Computed values

vdW-DF-cx predicts that a neutral vacancy on the tungsten sublattice in tetragonal ZrTa2WC4 [I-4m2] (supercell size: 32 atoms) has an electronic density of states near the Fermi level (within about 0.4 eV) of 0.309 states/eV per atom. v2-sregTM predicts that a film, in (100) orientation, of SrLa4Pt4 (approximately 10 Å thick, indexed in the unit cell of the ordered structure) has an E_vac − EF of 3.1 eV. r2SCAN meta-GGA predicts that the (10-11) rhombohedral Zr3O2 surface [R-3c] (slab thickness = 13.8 Å) has a surface energy of 1.8 J/m^2. HSE06 hybrid DFT gives neutral oxygen at an interstitial site in tetragonal Ca2Ag3Ga4Al [P-4m2] (supercell size: 30 atoms) an electronic density of states near the Fermi level (within about 0.4 eV) of 0.350 states/eV per atom. r2SCAN+rVV10 gives the (0 1 0) monoclinic Fe4Pd3Ni surface [C2/m] (slab thickness = 6.8 Å) (remark: doubtful) a spin polarization around the Fermi energy of -60.28 %. HSE06 hybrid DFT predicts that a neutral vacancy on the niobium sublattice (13-fold site) in trigonal Nb6FeSn2 [P31m] (27-atom cell, μi = μi(pure element)) (remark: doubtful: it includes the strain energy of another functional's geometry) has a ΔEf of 2.1 eV. HSE12s predicts that the (11-20) trigonal MnCu3Al6 surface [P3m1] (slab thickness = 8.2 Å) has an electronic density of states near the Fermi level (within about 0.2 eV) of 0.241 states/eV per atom and a largest on-site spin moment of 4.323 Bohr magnetons. DFT (PBEsol) gives a neutral vacancy on the barium sublattice (9-fold site) in tetragonal Ba3Sc2O7 [I4/mmm] (60-atom cell, μi = μi(pure element)) (remark: doubtful: a missing or small moment may come from starting with too little spin, or none) a ΔEf of 8.7 eV.